sodium lithium sulfide (NaLi5S6) [Amm2, orthorhombic]
functional: PET-OMat-S (machine-learned potential)
remark: doubtful: the cell and its end members may not have kept one structure
energy relative to the composition-weighted average of NaS and LiS in their P-62m forms: 20.22 meV/atom

sodium lithium sulfide (Na2LiS3) [Amm2, orthorhombic]
functional: PBEsol
remark: doubtful: the cell and its end members may not have kept one structure
energy relative to the composition-weighted average of NaS and LiS in their P-62m forms: 34.52 meV/atom